Calculated properties

- indium arsenide, nitrogen substituting for arsenic, neutral point defects, number density 1·10²⁰ cm⁻³: PBEsol (partly with r2SCAN force constants) + T-matrix and Boltzmann transport (remark: the same calculation in r2SCAN missed its lab check; the host's gap nearly or wholly closes in this functional) lattice thermal conductivity at 200 K 23.9 W/(m K), lattice thermal conductivity at 400 K 11.4 W/(m K), lattice thermal conductivity at 600 K 7.22 W/(m K)
- reduced-density amorphous InGaZnO4 (ρ = 4.75 g cm⁻³), Ga atom (bonded to 4 O; 3.49 Å from the defect) at interstitial H (charge -1; as H on metal; nearest metals Ga at 1.5 Å, In at 3.0 Å, Ga at 3.2 Å, Ga at 3.4 Å and Ga at 3.5 Å): LAK on r2SCAN geometries (remark: such values missed their lab check; a learned potential made the glass; usually not the lowest form at this charge) quadrupole coupling C_Q of ⁷¹Ga 8.2 MHz
- aqueous-phase reaction of HF with SiH2(OH)-Si(SiH3)3 (Si cluster model) that breaks the Si-Si bond, 3 extra explicit H2O, [etchant] = 1 M, associative pathway: LC-ωPBE-D3(BJ)/SMD//B3LYP-D4 (remark: this method missed its lab check) Gibbs energy barrier at 25 °C (largest rise from the reactants or any minimum reached first) 68.9 kJ/mol, log10 of the Eyring rate per bond in s⁻¹ (25 °C, 1 mol/L of etchant) 0.7
- gas-phase dissociation C2HF3⁻ → CHF=CF + F⁻, parent molecule: trifluoroethylene: ωB97M-V//ωB97X-D3(BJ) (remark: not checked against measurements; the ion is at best metastable) dissociation energy at 0 K 1.61 eV